Computed values

We ran ωB97X-D3(BJ) on gaseous CF3COF⁺ (doublet, cation of: trifluoroacetyl fluoride) and found that its lowest Hirshfeld spin population on one C atom is 0.17, its highest Hirshfeld spin population on one C atom is 0.18 and its Hirshfeld spin population on the O atom is 0.33.
When gaseous C6F14⁻ (doublet, much stretched, anion of: perfluorohexane) is calculated with ωB97X-D3(BJ), the lowest Hirshfeld spin population on one C atom is 0.00 and the highest Hirshfeld spin population on one C atom is 0.46.
When gaseous C5F12⁺ (doublet, cation of: perfluoropentane) is calculated with ωB97X-D3(BJ), the lowest Hirshfeld spin population on one C atom is 0.05 and the highest Hirshfeld spin population on one C atom is 0.15.
When gaseous C2F3 (name: trifluorovinyl radical) is calculated with ωB97X-D3(BJ), the lowest Hirshfeld spin population on one C atom is 0.04 and the highest Hirshfeld spin population on one C atom is 0.79.